formula	space group	method	bulk modulus [GPa]
CdZn₃Hg₂S₅Se	Cm	PET-MAD-S 1.6 (machine-learned potential)	63
ZnY3N	Pmmm	PET-OMat-S (machine-learned potential)	64